First-principles data

Within r2SCAN+rVV10, P21/c As2S3(010) on Pn-3m Cu2O(110) is found to have a minimum atom–atom distance between film and substrate of 2.13 Å and an interface dipole barrier of -0.11 eV. Within r2SCAN+rVV10 with HSE06 band edges, the Pt₂Te₃(0001)/SiC(110) [F4̄3m] interface (remark: this method failed a lab check: a barrier's change between two metals on one substrate) is found to have a Schottky barrier to the conduction band of 0.46 eV and a Schottky barrier to the valence band of 1.76 eV. TeO₂(101) grown on CaO₂(001) was studied in r2SCAN+rVV10 with HSE06 band edges, where its barrier height for holes going from TeO₂ to CaO₂ equals -0.87 eV and its barrier height for electrons going from CaO₂ to TeO₂ equals -1.86 eV. Within r2SCAN+rVV10 with HSE06 band edges, HfPdSn(100) grown on PbClF(001) is found to have a barrier height for holes going from HfPdSn to PbClF of 3.05 eV.